DFT results

Compound	Symmetry	Case	Functional	Remark	Result
amorphous In-Ga-O with In:Ga = 1:1	-	O atom (of a hydroxyl; neighbours Ga at 1.90 Å (which has 4 O), In at 2.28 Å (6 O), In at 2.56 Å (7 O); H at 0.979 Å; 0.98 Å from the defect) at interstitial H (charge +1; as a hydroxyl; nearest metals Ga at 2.4 Å, In at 2.7 Å, Ga at 3.0 Å, Ga at 3.0 Å and In at 3.1 Å)	HSE06 on r2SCAN geometries	such values missed their lab check; a learned potential made the glass; the sign means little, as η is near 1	quadrupole coupling C_Q of ¹⁷O 6.06 MHz; field-gradient asymmetry η 0.97
bare (110) face of tungsten	-	inhibitor layer of hexamethyldisilazane (bound by SiMe3(NHSiMe3) → Si2C6H18N* + ½ H2), surface cell area 1.48 nm²	RPBE//r2SCAN+rVV10	r2SCAN+rVV10 missed its lab check on layers' densities and losses; a molecule has in effect broken	reaction energy per added molecule (from 1.3 to 2 per nm²) 1.91 eV
Si(111) with one F on each top Si atom	-	etch step (*Si)2SiF2 → the surface without it + SiF2(g) (SiF2 leaving; once the site has reacted with 1 F2), 1.15 nm² supercell	transition-state theory on RPBE//r2SCAN+rVV10	r2SCAN+rVV10 missed its lab check on barriers; a lower path may exist; an adsorbed atom starts beneath the surface; the products lie above the transition state	log10 of the rate constant of crossing the barrier in s⁻¹ (25 °C) -14.4; log10 of the rate constant of crossing the barrier in s⁻¹ (250 °C) -1.6; log10 of the rate constant of crossing the barrier in s⁻¹ (600 °C) 5.3
w-AlN	-	vacancy-silicon pair (V_Al–Si_Al), minimum-energy configuration at every charge state	HSE	not checked against measurements	transition level above valence band (0/-1) 2.01 eV; pressure coefficient of the transition level's height above the valence band (0/-1) 4 meV/GPa; pressure coefficient of the transition level's depth below the conduction band (0/-1) 40 meV/GPa
Heusler Pd2ZrAl	Fm-3m	r2SCAN structure	LAK + Boltzmann transport with a constant mean free path	not checked against measurements; the lattice has imaginary phonons at 295 K in one or more functionals	transverse orbital magnetoresistance Δρ/ρ (averaged over three axes, with field times mean free path at 100 T nm) 1.5 %; transverse orbital magnetoresistance Δρ/ρ (averaged over three axes, with field times mean free path at 1000 T nm) 42 %; longitudinal orbital magnetoresistance Δρ/ρ (averaged over three axes, with field times mean free path at 100 T nm) 1.0 %; longitudinal orbital magnetoresistance Δρ/ρ (averaged over three axes, with field times mean free path at 1000 T nm) 14 %
NiCl2(10-14)	-	reaction Ni* + THF(g) → Ni(THF)* at a top Ni atom (originally bonded to 5 Cl), 1.44 nm² cell	rev-vdW-DF2//r2SCAN+rVV10	not checked against measurements	reaction energy of the ligand's uptake -0.92 eV
non-crystalline TiO2 with 4.1 surface OH groups per square nanometer	-	reaction Ru(tmm)(CO)3 → Ru(tmm)(CO)2* + CO (Ru(tmm)(CO)3 = tricarbonyl(trimethylenemethane)ruthenium) at a full inhibitor layer of ethanol (bound by EtOH + OH* → C2H5O* + H2O; 4.1 per nm²), surface cell area 1.46 nm²	optB88-vdW//r2SCAN+rVV10	not checked against measurements; one patch of a glass that a learned potential made	transition-state energy (relative to the separated reactants) 1.14 eV; activation barrier (from the adsorbed state) 1.99 eV; shift of the transition-state energy by the inhibitor (inhibited less uninhibited surface, each at its best site) 0.42 eV; reaction energy (from the separated reactants to the adsorbed products) 0.46 eV; reaction energy (from the separated reactants to the separated products) 0.70 eV
gaseous MoCl4(OiPr)	-	name: tetrachloro(isopropoxo)molybdenum	binary-encounter-Bethe (BEB) theory on Hartree-Fock orbitals with an ωB97M-V threshold	not checked against measurements; its ionization threshold is unsure; Hartree-Fock's electronic state may differ from DFT's	peak total electron-impact ionization cross section 24.4 Å²; electron energy at the peak of the ionization cross section 76 eV
Σ99 (557)/[1-10] symmetrical tilt grain boundary in face-centered cubic iridium	-	-	GGA-PBEsol	not checked against measurements; a lower structure may exist	work of separation 4.32 J/m²
cubic Al	Fm-3m	interstitial H paired with Mo substituting for Al, cell with 108 lattice sites, defect–defect distance 3.40 Å, 2 bridging host atoms, H 4-fold coordinated to Al	r²SCAN	-	change in the relaxation volume on pairing -0.2 Å³; largest displacement of a host atom 0.14 Å; Bader charge of Mo -1.98 e; shortest Mo-Al distance 2.76 Å; displacement of Mo off the lattice site 0.01 Å; Bader charge of H -1.16 e
monoclinic HfO2	P2_1/c	vacancy-indium pair (V_O–In_Hf), charge -2, spin 1/2, on the O site with 3 Hf at a mean 2.08 Å, about C1 symmetry, nucleus: O with 4 Hf at 2.13 to 2.26 Å, 2.2 Å from the atom with the most spin	HSE	-	principal ¹⁷O hyperfine value (smallest in size) 3.06 MHz; principal ¹⁷O hyperfine value (middle in size) 4.80 MHz; principal ¹⁷O hyperfine value (largest in size) -14.5 MHz; core-polarization part of the isotropic ¹⁷O hyperfine coupling 3.45 MHz
CH3* on Al/Ni-terminated NiAl(110) precovered with 8.5 CO/nm²	-	supercell area of 0.94 nm²	rev-vdW-DF2	-	shortest bond from adsorbate C to surface Al 2.03 Å; longest C-H bond length within the adsorbate 1.10 Å